With r²SCAN+rVV10, we obtain for the (001) surface of CsHf3Te2 (P4/mmm) an E_surf of 0.28 J/m².